Computed values

[r2SCAN] Ni2Au [#13] (remark: the magnetic order is undecided): net moment = 0.5 μB/atom
[HSE06] Cd2VO3(PO4) [#4]: computed band gap = 4.5 eV
[r2SCAN] Cu2Ga5O2N [Cmm2]: net moment = 0.0 μB/atom
[r2SCAN] Mn3FeTiN4 (010) surface [#35]: surface energy = 1.0 J/m2
[r2SCAN+U] Ni3ZrO5 [Pca21]: net moment = 0.0 μB/atom
[r2SCAN] GeS2 (germanium disulfide) [#122]: bulk modulus = 24 GPa; vs lab value: GeS2 (amorphous): bulk modulus = 13.5 GPa
[r2SCAN] NbMn5Ru4 [#65]: energy of formation = -0.1 eV/atom
[r2SCAN] Sm2MoMn3Ge4 [#115] (remark: 4f moments left out): largest atomic moment = 3.66 μB, magnetisation = 0.12 T, size of the spin polarisation at Fermi level = 20 %, lead of parallel spins over the best other order = -89 meV per magnetic atom
[r2SCAN+U] NiPdF4 [Pnc2]: density = 5.42 g/cm³, energy above competing phases = 28 meV/atom
[r2SCAN+rVV10] Y2GeS [R-3m]: net moment = 0.0 μB/atom
[r2SCAN] Au3Ga4Al2 [#71]: volume = 18 Å³/atom
[r2SCAN] MnFe2Sb3 [P63/mcm]: computed band gap = 0.0 eV